Formula	Space group	Functional	Remark	Phonon-limited resistivity at 300 K [μΩ cm]
ZrTaNb	P3m1	DFT (PBEsol)	-	58.1
cubic TaPdCu4	F-43m, no. 216	DFT (PBEsol)	-	40.6
tetragonal LaZn3Ge	I4mm, no. 107	DFT (PBEsol)	-	24.3
TiNb2VN4	Pmm2	r2SCAN meta-GGA	-	38.9
V2MoAl	Ama2	r2SCAN meta-GGA	doubtful	162.6
TaTi3C2N2	P-6m2	DFT (PBEsol)	-	31.9
YScZr	P3m1	DFT (PBEsol)	-	83.5
hexagonal Ca3ZnAl3In2	P-62m, no. 189	DFT (PBEsol)	-	28.0